DFT results

r2SCAN shifted to the HSE06 gap run on hexagonal MnY4OS6 (P6_3mc) finished: index of refraction at 589 nm for light polarized perpendicular to the c-axis = 2.60, refractive index n_c at 589 nm = 2.66
DFT-r2SCAN run on NiPd2Sn4 (C2/m) finished: mean Bader atomic volume of nickel = 14.4 Å^3, mean Bader atomic volume of palladium = 20.3 Å^3, mean Bader atomic volume of tin = 21.6 Å^3
DFT-HSE06 run on CsAlBr4 (Pnma) finished: calculated energy band gap = 5.63 eV
r2SCAN+rVV10 run on Ba4InTe5 (I4) finished: first-order pressure coefficient of the electronic gap = -26.5 meV/GPa, calculated derivative of the band gap with respect to ln V = 0.81 eV, calculated slope of the minimum direct gap vs. ln(V/V_0) = 0.55 eV, logarithmic derivative of the magnetic moment with respect to volume = 1.25, B = 30.6 GPa